| crystal | symmetry | case | method | remark | result |
|---|---|---|---|---|---|
| Mn2Co21B6 (manganese cobalt boride) | No. 225 | - | DFT (r2SCAN) | - | volume per atom 10 Å3/atom |
| Ag2CaCl4 (silver calcium chloride) | No. 12 | - | DFT-PBEsol | without LO-TO splitting | highest phonon wavenumber at q = 0 (without LO–TO splitting) 242 cm⁻¹ |
| NiSbO2 | No. 20 | ↑↓↑↓ spin stacking of (001) planes | hybrid DFT (HSE06) | - | magnetic moment 0.0 μB per atom |
| Ne | No. 225 | - | r2SCAN+D3(BJ) | doubtful: two programs disagree under rVV10 | volume per atom 17 Å3/atom |
| scheelite SrWO4 | I41/a | +3% uniaxial strain along [110] | DFT (r2SCAN) | doubtful | effective mass of electrons 2.97 mₑ |
| 1T-TiSe2 | - | +1.5% axial strain along [1-100] at fixed cross-section | HSE06+D3(BJ) | - | DOS near EF (about ±0.2 eV) 0.063 states/eV per atom |
| NaVF3 (sodium vanadium fluoride) | No. 74 | - | N12 | - | largest atomic spin magnetic moment 2.667 μ_B |
| ZnAl2Se4 (zinc aluminum selenide) | No. 166 | +1% (0001) biaxial strain | HSE06+D3 | - | strain perpendicular to the (0001) plane -0.508 % |